Simulation summary

Nb6Si5 [C2/c], Ta_Nb (8-fold site), on 1 of 24 sublattice sites | r²SCAN+SOC | mean density of states in a window of roughly ±0.4 eV centred on E_F 0.492 states/eV per atom
NiCo2Ge2 [Pmma], As_Ge (9-fold site), on 1 of 12 sublattice sites | HSE06 | mean density of states in a window of roughly ±0.4 eV centred on E_F 0.373 states/eV per atom
BaCo2Ga3 [Cmcm], neutral V_Ga (7-fold site), supercell size: 24 atoms | r2SCAN | mean density of states in a window of roughly ±0.4 eV centred on E_F 0.572 states/eV per atom | near-E_F spin polarization -21.80 % | total spin moment m_s of the cell 9.566 μB | largest on-site spin moment 1.624 μB
SrRh4P3 [P4/mmm], neutral Rh vacancy, 32-atom cell | PBEsol | mean density of states in a window of roughly ±0.4 eV centred on E_F 0.418 states/eV per atom
BaTa4O6 [P4/mmm], Zr_Ba, on 1 of 4 sublattice sites | GAM (remark: doubtful: a missing or small moment may come from starting with too little spin, or none) | mean density of states in a window of roughly ±0.4 eV centred on E_F 0.283 states/eV per atom
Fe2AlGe [P4/mmm] | MS-B86bl | mean density of states in a window of roughly ±0.4 eV centred on E_F 0.838 states/eV per atom | largest on-site spin moment 0.003 μB
Hf2MoN3 [P-6m2], neutral N interstitial, 48-atom cell | r2SCAN | mean density of states in a window of roughly ±0.4 eV centred on E_F 0.349 states/eV per atom
Ba5Sr2Ca5 [C2/m], neutral V_Sr, supercell size: 36 atoms | r2SCAN | mean density of states in a window of roughly ±0.4 eV centred on E_F 1.459 states/eV per atom